Computed values

akimotoite (MgSiO3), -2% biaxial strain in the (0001) plane by DFT-PBE -> E(ε) − E(0) 12.71 meV/atom, average in-plane stress (tensile positive) -11.19 GPa
SnZrS2Se2 (Cm), +1.2% biaxial strain in the (100) plane by PBE+D3(BJ) -> E(ε) − E(0) 2.073 meV/atom, average in-plane stress (tensile positive) 1.273 GPa